First-principles data

optB88-vdW predicts that a neutral Au vacancy (6-fold site) in SrPdAu4 (space group P-6m2) (36-atom cell) (remark: doubtful) has a density of states within about 0.4 eV of the Fermi level of 0.255 states/eV per atom.

HISS predicts that a neutral In-on-Ir antisite defect in monoclinic iridium indium oxide IrInO<sub>4</sub> (space group P2/c, monoclinic) (24-atom cell) (remark: doubtful: a missing or small moment may come from starting with too little spin, or none) has a density of states within about 0.4 eV of the Fermi level of 0.174 states/eV per atom.

HSE06 predicts that a P substitutional on C (site 1 of 2) in triclinic Ti<sub>2</sub>CN (space group P-1, triclinic) (1 in 6) has a density of states within about 0.4 eV of the Fermi level of 0.269 states/eV per atom.

HSE06 gives cubic Nb-Mo-Cr compound NbMoCr<sub>4</sub> (space group F-43m, cubic) a density of states within about 0.4 eV of the Fermi level of 0.886 states/eV per atom.

HSE06 gives Ru substituting for Pt in B20 PtAl (space group P213) (1 in 16) a density of states within about 0.4 eV of the Fermi level of 0.276 states/eV per atom.

rMS-RPBEl predicts that tetragonal copper nickel telluride CuNi<sub>5</sub>Te<sub>8</sub> (space group I-4m2, tetragonal) has a density of states within about 0.4 eV of the Fermi level of 0.609 states/eV per atom.

BEEF-vdW gives Al substituting for Pt in TiPtTe4 (space group P-3m1) (1 in 4) a density of states within about 0.4 eV of the Fermi level of 0.530 states/eV per atom.

OFR2 predicts that ScNiP (space group Pnma) has a density of states within about 0.4 eV of the Fermi level of 0.258 states/eV per atom.